β-strontium cyanamide by GGA-PBE (remark: without LO-TO splitting) → top optical phonon 2022 cm-1